Calculated properties

Within SevenNet-l3i5 (machine-learned potential), NiAs-type cobalt monoarsenide is found to have an energy of formation of -0.30 eV/atom. Experimentally, CoAs (Pnma) has a formation enthalpy of -40.6 kJ/mol (298.15 K).
Within GGA-PBE, ZrSiGe2O8 (space group P-1, no. 2) is found to have an energy of formation of -2.21 eV/atom.
MgGa2As2 (space group R-3m, no. 166) was studied in WC, where its energy of formation equals -0.34 eV/atom.
Sn2CO6 (space group C222, no. 21) was studied in GGA-PBEsol (remark: doubtful: it includes the strain energy of another functional's geometry), where its energy of formation equals -1.13 eV/atom.